First-principles data

Measurements on BaAg2GeS4 (I-42m) find a band gap of 2.02 eV (tetragonal).
Task: estimate the HSE06+D3 result for BaAg2GeS4 (I-42m).
Answer: computed energy gap 1.67 eV

Q: What does r2SCAN meta-GGA give for Bi12Ta3WO28 (P1)?
A: The computed energy gap is 0.65 eV.

Task: estimate the HSE06 hybrid DFT result for K2GeTe3 (C2/m).
Answer: computed energy gap 1.02 eV

Task: estimate the r²SCAN+rVV10 result for CdSe2O5 (C2/c).
Answer: computed energy gap 3.61 eV